DFT results

[PBEsol] RuCoNi [P3m1]: unit-cell parameter a = 2.587 angstrom, unit-cell parameter c = 12.04 angstrom, ρ = 10.41 g cm⁻³, average nearest-neighbour interatomic distance = 2.475 angstrom
[r2SCAN] PbSi7C3Ge5 [R3m], at 12 GPa: unit-cell parameter a = 3.562 angstrom, unit-cell parameter c = 71.23 angstrom, ρ = 5.110 g cm⁻³, average nearest-neighbour interatomic distance = 2.083 angstrom, shortest Si nearest-neighbour distance = 1.826 angstrom, maximum distance from Si to its first-shell neighbors = 2.300 angstrom